Calculated properties

InBi (space group P4/nmm), (001) surface, 9.8 Å film by DFT-PBE (remark: doubtful) → DOS within ~0.2 eV of E$_{F}$ 0.322 states/eV per atom